Calculated properties

lithium zinc antimonide [P6$_3$mc] by DFT-PBE → volume 20.8 Å³/atom